| Formula | Symmetry | Method | Density of states at the Fermi level [per eV per atom] |
|---|---|---|---|
| Fe2RuGa | F-43m, No. 216 | r2SCAN meta-GGA | 0.57 |
| WRh5Zn4 | P4/mmm | r2SCAN meta-GGA | 0.52 |
| BaNiZr2N4 | Cmcm, No. 63 | r2SCAN meta-GGA | 0.12 |
| YScCu2Ga2 | P-3m1, No. 164 | r2SCAN meta-GGA | 0.35 |
| La2Ir3CuSi4 | P-4m2, No. 115 | r2SCAN meta-GGA | 0.52 |
| Pt5ZnTe | P4/mmm, No. 123 | r2SCAN meta-GGA | 0.20 |
| Pd7AgSb2 | I4/mmm, No. 139 | r2SCAN meta-GGA | 0.34 |
| V3Cu2N | P4132, No. 213 | r2SCAN meta-GGA | 0.83 |
| Rb5Au2Te | I4/mcm, No. 140 | r2SCAN meta-GGA | 0.62 |
| AgBi2SnSe5 | Cmc21, No. 36 | r²SCAN+rVV10 | 0.25 |
| HfNiPd | I4mm, No. 107 | r2SCAN meta-GGA | 0.68 |
| Ba2Pt2Zn | Fdd2, No. 43 | r2SCAN meta-GGA | 0.42 |
| LaCuGe3 | P2/m | r2SCAN meta-GGA | 0.22 |
| TiV4Mn | C2/m, No. 12 | r2SCAN meta-GGA | 1.02 |
| V6MnGa5 | Cmmm, No. 65 | r2SCAN meta-GGA | 0.35 |
| ordered Sr0.25Ca0.75Zn | P4/mmm, No. 123 | r2SCAN meta-GGA | 0.64 |